Simulation summary

DFT-r2SCAN gives Hf3Mo2Ag (P4/mmm) a reflectance (450 nm) of 45 %, a reflectance (550 nm) of 40 %, a reflectance (633 nm) of 52 % and a reflectance (650 nm) of 54 %.

r2SCAN+rVV10 predicts that Sn2Ge4Te7 (R-3m) has a reflectance (450 nm) of 62 %, a reflectance (550 nm) of 67 %, a reflectance (633 nm) of 64 % and a reflectance (650 nm) of 63 %.

DFT-r2SCAN predicts that Ba2PdAu3Ge4 (P-4m2) has a reflectance (450 nm) of 41 %, a reflectance (550 nm) of 53 %, a reflectance (633 nm) of 53 % and a reflectance (650 nm) of 54 %.

DFT-r2SCAN gives CaCu4Al8 (I4/mmm) a reflectance (450 nm) of 72 %, a reflectance (550 nm) of 67 %, a reflectance (633 nm) of 66 % and a reflectance (650 nm) of 66 %.

DFT-r2SCAN gives Ni6AlB3 (Cmc21) a reflectance (450 nm) of 41 %, a reflectance (550 nm) of 49 %, a reflectance (633 nm) of 53 % and a reflectance (650 nm) of 53 %.

DFT-r2SCAN gives SrMg4In4 (P42/nmc) a reflectance (450 nm) of 72 %, a reflectance (550 nm) of 72 %, a reflectance (633 nm) of 71 % and a reflectance (650 nm) of 72 %.

DFT-r2SCAN predicts that TaMn3Rh4 (P4/mmm) has a reflectance (450 nm) of 50 %, a reflectance (550 nm) of 55 %, a reflectance (633 nm) of 59 % and a reflectance (650 nm) of 59 %.

DFT-r2SCAN gives CaLaCuAg (F-43m) a reflectance (450 nm) of 40 %, a reflectance (550 nm) of 49 %, a reflectance (633 nm) of 36 % and a reflectance (650 nm) of 40 %.